Computed values

Within EAM (force field), the (11-20) face of hcp Au in P63/mmc (film thickness 4.3 Å) is found to have a specific surface energy of 1.6 J m-2. Measurements on Au (fcc, Fm-3m) find a mean surface energy of 1.4 J/m² (solid surface tension).
Within HSE, the (110) face of orthorhombic Ti2Ni in Cmcm (film thickness 8.5 Å) is found to have an electron work function of 3.9 eV.
The (001) face of tetragonal Ag3Te2 in P-421m (film thickness 15.4 Å) was studied in r²SCAN+SOC, where its mean density of states in a window of roughly ±0.2 eV centred on EF equals 0.640 states/eV per atom.
Within r²SCAN, the (010) face of monoclinic Li3OsO4 in C2/m (film thickness 7.2 Å) (remark: not the ground state; doubtful) is found to have a magnetic moment of 0.1 μB/atom.